Calculated properties

compound; case; method; remark; result
H-covered AlN(0001) with a 2×2 N-adatom reconstruction; "reaction Ga(CH3)3(g) + H* → Ga(CH3)2* + CH4(g) (exchange with a surface group; the molecule's C atom bonds to the surface group's H atom, and the rest of the molecule stays on the surface) at a surface N adatom, periodic surface cell, 1.00 nm²"; transition-state theory on r2SCAN+rVV10; "not checked against measurements; a higher saddle may lie on the way"; "base-10 logarithm of the per-site rate (s⁻¹, per free site) of barrier crossing from the gas at 1 Torr and 1100 °C -1.1; base-10 logarithm of the per-site rate (s⁻¹, per free site) of barrier crossing from the gas at 1 Torr and 1350 °C -0.8; base-10 logarithm of the per-site rate (s⁻¹, per free site) of barrier crossing from the gas at 1 Torr and 1600 °C -0.5; log k (base 10, s⁻¹) referenced to the adsorbed state, T = 1100 °C 7.3; log k (base 10, s⁻¹) referenced to the adsorbed state, T = 1350 °C 8.2; log k (base 10, s⁻¹) referenced to the adsorbed state, T = 1600 °C 8.8"
hydrogen-covered 4H-SiC(0001); reaction SiCl2(g) + H* → SiHCl2* (insertion in a surface bond) at a surface Si atom, periodic surface cell, 0.98 nm²; transition-state theory on rev-vdW-DF2//r2SCAN+rVV10; not checked against measurements; "base-10 logarithm of the per-site rate (s⁻¹, per free site) of barrier crossing from the gas at 1 Torr and 1100 °C -0.5; base-10 logarithm of the per-site rate (s⁻¹, per free site) of barrier crossing from the gas at 1 Torr and 1350 °C -0.1; base-10 logarithm of the per-site rate (s⁻¹, per free site) of barrier crossing from the gas at 1 Torr and 1600 °C 0.2"
GaN (112̄0) surface, otherwise clean; "reaction H2(g) + C2H5* → H* + C2H6(g) (exchange with a surface group; the molecule's H atom bonds to the surface group's C atom, and the rest of the molecule stays on the surface) at a surface Ga atom, N-H at a neighbouring site, 1.14 nm² periodic surface cell"; transition-state theory on RPBE//r2SCAN+rVV10; not checked against measurements; "base-10 logarithm of the per-site rate (s⁻¹, per free site) of barrier crossing from the gas at 1 Torr and 700 °C -4.9; base-10 logarithm of the per-site rate (s⁻¹, per free site) of barrier crossing from the gas at 1 Torr and 900 °C -3.4; base-10 logarithm of the per-site rate (s⁻¹, per free site) of barrier crossing from the gas at 1 Torr and 1100 °C -2.3"
otherwise Cl-covered Ge(001) with a (2×1) reconstruction; reaction SiH4(g) → SiH3* + H* (dissociative adsorption) at the two atoms of one dimer (bare Ge and bare Ge), periodic surface cell, 2.56 nm²; transition-state theory on r2SCAN+rVV10; this method missed its lab check on barriers; "base-10 logarithm of the per-site rate (s⁻¹, per free site) of barrier crossing from the gas at 1 Torr and 300 °C 2.9; base-10 logarithm of the per-site rate (s⁻¹, per free site) of barrier crossing from the gas at 1 Torr and 400 °C 3.0; base-10 logarithm of the per-site rate (s⁻¹, per free site) of barrier crossing from the gas at 1 Torr and 500 °C 3.1"
Si(100)-(2×1), with one H on each dimer atom; etch step H2O2(g) → H2O (near the surface, with no covalent bond to it) + O (on the site's own Si and its neighbour Si), with the surface's Si-Si parted (the first reaction of H2O2 near the Si-H end group's bond of (*Si)2(*SiH)SiH), 1.18 nm² cell; transition-state theory on rev-vdW-DF2//r2SCAN+rVV10; "r2SCAN+rVV10 missed its lab check on barriers; another bond may react more easily"; "log10 of the rate per empty site in s⁻¹ for gas-phase reactant at 1 Torr crossing the barrier at 25 °C -4.2; log10 of the rate per empty site in s⁻¹ for gas-phase reactant at 1 Torr crossing the barrier at 250 °C -1.3; log10 of the rate per empty site in s⁻¹ for gas-phase reactant at 1 Torr crossing the barrier at 600 °C 0.4; common logarithm of the elementary-step rate constant in s⁻¹ at 25 °C, referenced to the adsorbed state 2.1; common logarithm of the elementary-step rate constant in s⁻¹ at 250 °C, referenced to the adsorbed state 6.5; common logarithm of the elementary-step rate constant in s⁻¹ at 600 °C, referenced to the adsorbed state 8.9"
monolayer h-BN; etch step F2(g) → F (near the surface, with no covalent bond to it) + F (on 1 B) (F2 breaking its F-F bond), supercell cross-section 1.35 nm²; transition-state theory on r2SCAN+rVV10; "not checked against measurements; a spin crossing wasn't calculated"; "log10 reaction rate (s⁻¹ per free site, from gas, 1 Torr, 25 °C) 4.5; log10 reaction rate (s⁻¹ per free site, from gas, 1 Torr, 250 °C) 4.0; log10 reaction rate (s⁻¹ per free site, from gas, 1 Torr, 600 °C) 3.9; decadic logarithm of the barrier-crossing rate constant in s⁻¹ from the adsorbed state at 25 °C 9.6; decadic logarithm of the barrier-crossing rate constant in s⁻¹ from the adsorbed state at 250 °C 10.9; decadic logarithm of the barrier-crossing rate constant in s⁻¹ from the adsorbed state at 600 °C 11.7"
β-Si₃N₄(0001), surface coverage 6.0 NH₂ nm⁻² and 6.0 NH nm⁻²; "reaction N-MoCl4* + NH3 → N-MoCl3(NH2)* + HCl (co-reactant's ligand exchange; following N-H* + MoCl5 → N-MoCl4* + HCl; the grafted Mo is bonded to one N of the surface; one surface proton has also moved), periodic surface cell, 1.50 nm²"; transition-state theory on RPBE//r2SCAN+rVV10; "r2SCAN+rVV10 missed its lab check on barriers; the products lie above the transition state"; "base-10 logarithm of the per-site rate (s⁻¹, per free site) of barrier crossing from the gas at 1 Torr and 100 °C -6.3; base-10 logarithm of the per-site rate (s⁻¹, per free site) of barrier crossing from the gas at 1 Torr and 200 °C -4.3; base-10 logarithm of the per-site rate (s⁻¹, per free site) of barrier crossing from the gas at 1 Torr and 300 °C -2.9; base-10 logarithm of the per-site rate (s⁻¹, per free site) of barrier crossing from the gas at 1 Torr and 400 °C -1.9; log k (base 10, s⁻¹) referenced to the adsorbed state, T = 100 °C 0.5; log k (base 10, s⁻¹) referenced to the adsorbed state, T = 200 °C 3.2"
hydroxylated m-HfO₂(1̄11) with 2.3 terminal and 2.3 bridging OH groups per nm²; "reaction O-Hf(C5H5)(NMe2)2* + H2O → O-Hf(C5H5)(NMe2)(OH)* + HNMe2 (co-reactant's ligand exchange; following O-H* + HfCp(NMe2)3 → O-Hf(C5H5)(NMe2)2* + HNMe2; the grafted Hf is bonded to two O of the surface), periodic surface cell, 1.31 nm²"; transition-state theory on ωB97M-V//r2SCAN+rVV10; "r2SCAN+rVV10 missed its lab check on barriers; a higher saddle may lie on the way; the barrier may be largely the molecule's release from another site"; "base-10 logarithm of the per-site rate (s⁻¹, per free site) of barrier crossing from the gas at 1 Torr and 300 °C -6.7; base-10 logarithm of the per-site rate (s⁻¹, per free site) of barrier crossing from the gas at 1 Torr and 400 °C -5.5; log k (base 10, s⁻¹) referenced to the adsorbed state, T = 100 °C -16.8; log k (base 10, s⁻¹) referenced to the adsorbed state, T = 200 °C -10.6; log k (base 10, s⁻¹) referenced to the adsorbed state, T = 300 °C -6.5; log k (base 10, s⁻¹) referenced to the adsorbed state, T = 400 °C -3.7"
SiO₂(0001) (α-quartz, 9.7 geminal SiOH/nm²); etch step (*O)2SiF2 + H2S(g) → (*O)SiF2(SH) + *OH (H2S breaking the Si-O back bond), supercell cross-section 1.44 nm²; transition-state theory on HSE06-D3(BJ)//r2SCAN+rVV10 with a ωB97M-V cluster correction; "r2SCAN+rVV10 missed its lab check on barriers; a higher saddle may lie on the way"; "log10 reaction rate (s⁻¹ per free site, from gas, 1 Torr, 25 °C) -28.1; log10 reaction rate (s⁻¹ per free site, from gas, 1 Torr, 250 °C) -15.5; log10 reaction rate (s⁻¹ per free site, from gas, 1 Torr, 600 °C) -8.5; decadic logarithm of the barrier-crossing rate constant in s⁻¹ from the adsorbed state at 25 °C -25.7; decadic logarithm of the barrier-crossing rate constant in s⁻¹ from the adsorbed state at 250 °C -9.8; decadic logarithm of the barrier-crossing rate constant in s⁻¹ from the adsorbed state at 600 °C -1.4"
H-covered Si(001)-2×1, with one Ge atom just under the site; "reaction SiH4(g) + H* → SiH3* + H2(g) (exchange with a surface group; the molecule's Si atom gives one of its own H atoms to the leaving group, and takes the surface's) at a surface Si atom, 2.36 nm² cell"; transition-state theory on HSE06-D3(BJ)//r2SCAN+rVV10; "not checked against measurements; a lower path may exist"; "base-10 logarithm of the per-site rate (s⁻¹, per free site) of barrier crossing from the gas at 1 Torr and 400 °C -10.8; base-10 logarithm of the per-site rate (s⁻¹, per free site) of barrier crossing from the gas at 1 Torr and 600 °C -6.9; base-10 logarithm of the per-site rate (s⁻¹, per free site) of barrier crossing from the gas at 1 Torr and 800 °C -4.5; base-10 logarithm of the per-site rate (s⁻¹, per free site) of barrier crossing from the gas at 1 Torr and 1000 °C -2.8; log k (base 10, s⁻¹) referenced to the adsorbed state, T = 400 °C -3.9; log k (base 10, s⁻¹) referenced to the adsorbed state, T = 600 °C 0.2"
clean Si(001) 2×1; "reaction SiH4(g) → SiH3* + H* (dissociative adsorption; SiH3 goes to the P atom and H to the Si atom) at the two atoms of one dimer (bare Si and bare P), periodic surface cell, 2.36 nm²"; transition-state theory on rev-vdW-DF2//r2SCAN+rVV10; r2SCAN+rVV10 missed its lab check on barriers; "base-10 logarithm of the per-site rate (s⁻¹, per free site) of barrier crossing from the gas at 1 Torr and 400 °C 1.4; base-10 logarithm of the per-site rate (s⁻¹, per free site) of barrier crossing from the gas at 1 Torr and 600 °C 1.8; base-10 logarithm of the per-site rate (s⁻¹, per free site) of barrier crossing from the gas at 1 Torr and 800 °C 2.1; base-10 logarithm of the per-site rate (s⁻¹, per free site) of barrier crossing from the gas at 1 Torr and 1000 °C 2.3"
ZrO₂(1̄11) (monoclinic phase, bare surface); etch step CH3Cl(g) → CH3 (on 1 O) + Cl (on 1 Zr) (CH3Cl breaking its C-Cl bond), 1.33 nm^2 surface supercell; transition-state theory on r2SCAN+rVV10; not checked against measurements; "log10 of the rate per empty site in s⁻¹ for gas-phase reactant at 1 Torr crossing the barrier at 250 °C -4.9; log10 of the rate per empty site in s⁻¹ for gas-phase reactant at 1 Torr crossing the barrier at 600 °C -2.0; common logarithm of the elementary-step rate constant in s⁻¹ at 25 °C, referenced to the adsorbed state -10.9; common logarithm of the elementary-step rate constant in s⁻¹ at 250 °C, referenced to the adsorbed state -0.8; common logarithm of the elementary-step rate constant in s⁻¹ at 600 °C, referenced to the adsorbed state 4.7"
bare InP(110); "reaction SiH4(g) → SiH3* + H* (dissociative adsorption; SiH3 goes to the P atom and H to the In atom) at two top atoms that surface each other across a trough (bare In and bare P), slab area 1.47 nm² per cell"; transition-state theory on rev-vdW-DF2//r2SCAN+rVV10; r2SCAN+rVV10 missed its lab check on barriers; "log10 reaction rate (s⁻¹ per free site, from the gas, 1 Torr, 400 °C) 1.0; log10 reaction rate (s⁻¹ per free site, from the gas, 1 Torr, 550 °C) 1.2; log10 reaction rate (s⁻¹ per free site, from the gas, 1 Torr, 700 °C) 1.4; decadic logarithm of the unimolecular rate constant (s⁻¹) for reaction of the adsorbed complex at 400 °C 7.7; decadic logarithm of the unimolecular rate constant (s⁻¹) for reaction of the adsorbed complex at 550 °C 8.2; decadic logarithm of the unimolecular rate constant (s⁻¹) for reaction of the adsorbed complex at 700 °C 8.6"
chlorine-terminated Ge(001)-2×1 surface; "reaction H2(g) + Cl* → H* + HCl(g) (exchange with a surface group; the two bonds swap partners) at a surface Sn atom next to Ge, periodic surface cell, 2.56 nm²"; transition-state theory on RPBE//r2SCAN+rVV10; not checked against measurements; "base-10 logarithm of the per-site rate (s⁻¹, per free site) of barrier crossing from the gas at 1 Torr and 300 °C -11.1; base-10 logarithm of the per-site rate (s⁻¹, per free site) of barrier crossing from the gas at 1 Torr and 400 °C -8.8; base-10 logarithm of the per-site rate (s⁻¹, per free site) of barrier crossing from the gas at 1 Torr and 500 °C -7.2"
clean Ge(001)-2×1; "reaction GeH4(g) → GeH3* + H* (dissociative adsorption; GeH3 goes to the Ge atom and H to the Ga atom) at the two atoms of one dimer (bare Ge and bare Ga), 2.56 nm² cell"; transition-state theory on rev-vdW-DF2//r2SCAN+rVV10; "r2SCAN+rVV10 missed its lab check on barriers; a lower path may exist"; "base-10 logarithm of the per-site rate (s⁻¹, per free site) of barrier crossing from the gas at 1 Torr and 300 °C -1.9; base-10 logarithm of the per-site rate (s⁻¹, per free site) of barrier crossing from the gas at 1 Torr and 400 °C -1.1; base-10 logarithm of the per-site rate (s⁻¹, per free site) of barrier crossing from the gas at 1 Torr and 500 °C -0.5; log k (base 10, s⁻¹) referenced to the adsorbed state, T = 300 °C 4.7; log k (base 10, s⁻¹) referenced to the adsorbed state, T = 400 °C 5.8; log k (base 10, s⁻¹) referenced to the adsorbed state, T = 500 °C 6.6"
adsorbate-free GaAs(001)-β2(2×4); reaction Zn(CH3)2(g) → ZnCH3* + CH3* (dissociative adsorption) at the two atoms of one dimer (bare As and bare As), at a top dimer, A_cell = 2.55 nm²; transition-state theory on HSE06-D3(BJ)//r2SCAN+rVV10; "r2SCAN+rVV10 missed its lab check on barriers; a lower path may exist"; "base-10 logarithm of the per-site rate (s⁻¹, per free site) of barrier crossing from the gas at 1 Torr and 400 °C -6.8; base-10 logarithm of the per-site rate (s⁻¹, per free site) of barrier crossing from the gas at 1 Torr and 550 °C -5.1; base-10 logarithm of the per-site rate (s⁻¹, per free site) of barrier crossing from the gas at 1 Torr and 700 °C -3.9; log k (base 10, s⁻¹) referenced to the adsorbed state, T = 400 °C -0.4; log k (base 10, s⁻¹) referenced to the adsorbed state, T = 550 °C 2.0; log k (base 10, s⁻¹) referenced to the adsorbed state, T = 700 °C 3.6"
otherwise H-covered GaN(0001), with one Si atom in the nearest like top site that isn't bonded to the site; "reaction NH3(g) + CH3* → NH2* + CH4(g) (exchange with a surface group; the molecule's H atom bonds to the surface group's C atom, and the rest of the molecule stays on the surface) at a surface Ga atom, H on three top atoms in four, a neighbouring Ga bears H, 1.05 nm² cell"; transition-state theory on ωB97M-V//r2SCAN+rVV10; not checked against measurements; "base-10 logarithm of the per-site rate (s⁻¹, per free site) of barrier crossing from the gas at 1 Torr and 700 °C 3.5; base-10 logarithm of the per-site rate (s⁻¹, per free site) of barrier crossing from the gas at 1 Torr and 900 °C 3.3; base-10 logarithm of the per-site rate (s⁻¹, per free site) of barrier crossing from the gas at 1 Torr and 1100 °C 3.2; log k (base 10, s⁻¹) referenced to the adsorbed state, T = 700 °C 4.8; log k (base 10, s⁻¹) referenced to the adsorbed state, T = 900 °C 6.2; log k (base 10, s⁻¹) referenced to the adsorbed state, T = 1100 °C 7.1"
clean Si(001)-2×1; "reaction PH3(g) → PH2* + H* (dissociative adsorption; PH2 goes to the Si atom and H to the Sb atom) at the two atoms of one dimer (bare Si and bare Sb), 2.36 nm² cell"; transition-state theory on r2SCAN+rVV10; this method missed its lab check on barriers; "base-10 logarithm of the per-site rate (s⁻¹, per free site) of barrier crossing from the gas at 1 Torr and 400 °C 0.6; base-10 logarithm of the per-site rate (s⁻¹, per free site) of barrier crossing from the gas at 1 Torr and 600 °C 1.1; base-10 logarithm of the per-site rate (s⁻¹, per free site) of barrier crossing from the gas at 1 Torr and 800 °C 1.4; base-10 logarithm of the per-site rate (s⁻¹, per free site) of barrier crossing from the gas at 1 Torr and 1000 °C 1.7"
bare rutile SnO2(110); ligand transfer O* + SO2Cl2 → O-SO2Cl* + Cl*, which hands Cl to a top Sn atom (originally bonded to 5 O), 1.29 nm² cell; transition-state theory on r2SCAN+rVV10; "not checked against measurements; a higher saddle may lie on the way; sensitive to the slab's thickness; the barrier may be largely the molecule's release from another site"; "log10 of the rate per empty site in s⁻¹ for gas-phase reactant at 1 Torr crossing the barrier at 250 °C 0.5; log10 of the rate per empty site in s⁻¹ for gas-phase reactant at 1 Torr crossing the barrier at 350 °C 0.5; common logarithm of the elementary-step rate constant in s⁻¹ at 150 °C, referenced to the adsorbed state -1.4; common logarithm of the elementary-step rate constant in s⁻¹ at 250 °C, referenced to the adsorbed state 1.3; common logarithm of the elementary-step rate constant in s⁻¹ at 350 °C, referenced to the adsorbed state 3.2"
Mo(110), with half a layer of O in threefold hollows (2×1); "etch step *Mo + *OH + HF(g) → *Mo-F + H2O(g) (HF turning OH into H2O; once the site has reacted with 1 HF), 1.12 nm² cell"; transition-state theory on r2SCAN+rVV10; "not checked against measurements; a lower path may exist; the products lie above the transition state"; "log10 of the rate per empty site in s⁻¹ for gas-phase reactant at 1 Torr crossing the barrier at 250 °C 4.6; log10 of the rate per empty site in s⁻¹ for gas-phase reactant at 1 Torr crossing the barrier at 600 °C 3.6; common logarithm of the elementary-step rate constant in s⁻¹ at 25 °C, referenced to the adsorbed state 7.5; common logarithm of the elementary-step rate constant in s⁻¹ at 250 °C, referenced to the adsorbed state 9.6; common logarithm of the elementary-step rate constant in s⁻¹ at 600 °C, referenced to the adsorbed state 10.7"
fluorine-passivated wurtzite ZnO(101̄0) with 11.9 fluorine atoms per nm²; ligand transfer F* + SiHCl(CH3)2 → H* + SiFCl(CH3)2, which hands H to a top Zn atom (originally bonded to 4 F and 1 O), 1.34 nm^2 surface supercell; transition-state theory on r2SCAN+rVV10; "this method missed its lab check on barriers; other bonds change too; the surface is metastable, as it has a lower form"; "log10 of the rate per empty site in s⁻¹ for gas-phase reactant at 1 Torr crossing the barrier at 150 °C 0.4; log10 of the rate per empty site in s⁻¹ for gas-phase reactant at 1 Torr crossing the barrier at 250 °C 0.4; log10 of the rate per empty site in s⁻¹ for gas-phase reactant at 1 Torr crossing the barrier at 350 °C 0.4; common logarithm of the elementary-step rate constant in s⁻¹ at 150 °C, referenced to the adsorbed state 5.6; common logarithm of the elementary-step rate constant in s⁻¹ at 250 °C, referenced to the adsorbed state 6.9; common logarithm of the elementary-step rate constant in s⁻¹ at 350 °C, referenced to the adsorbed state 7.8"
clean Si(001)-2×1, with one As atom just under the site; reaction Si2H6(g) → Si2H5* + H* (dissociative adsorption) at the two atoms of one dimer (bare Si and bare Si), 2.36 nm² cell; transition-state theory on HSE06-D3(BJ)//r2SCAN+rVV10; "r2SCAN+rVV10 missed its lab check on barriers; a lower path may exist; its electronic state is in doubt"; "base-10 logarithm of the per-site rate (s⁻¹, per free site) of barrier crossing from the gas at 1 Torr and 400 °C 3.0; base-10 logarithm of the per-site rate (s⁻¹, per free site) of barrier crossing from the gas at 1 Torr and 600 °C 2.8; base-10 logarithm of the per-site rate (s⁻¹, per free site) of barrier crossing from the gas at 1 Torr and 800 °C 2.7; base-10 logarithm of the per-site rate (s⁻¹, per free site) of barrier crossing from the gas at 1 Torr and 1000 °C 2.7; log k (base 10, s⁻¹) referenced to the adsorbed state, T = 400 °C 8.6; log k (base 10, s⁻¹) referenced to the adsorbed state, T = 600 °C 9.5"
zinc-blende ZnS(110), with one H2S for each top Zn, a third of them split into SH and H; reaction S-H* + MoO2Cl2 → S-MoO2Cl* + HCl (first ligand exchange), 1.22 nm² cell; transition-state theory on r2SCAN+rVV10; "this method missed its lab check on barriers; the reference surface relaxed to a lower form"; "base-10 logarithm of the per-site rate (s⁻¹, per free site) of barrier crossing from the gas at 1 Torr and 100 °C 1.4; base-10 logarithm of the per-site rate (s⁻¹, per free site) of barrier crossing from the gas at 1 Torr and 200 °C 1.2; base-10 logarithm of the per-site rate (s⁻¹, per free site) of barrier crossing from the gas at 1 Torr and 300 °C 1.1; base-10 logarithm of the per-site rate (s⁻¹, per free site) of barrier crossing from the gas at 1 Torr and 400 °C 1.1; log k (base 10, s⁻¹) referenced to the adsorbed state, T = 100 °C 3.6; log k (base 10, s⁻¹) referenced to the adsorbed state, T = 200 °C 5.5"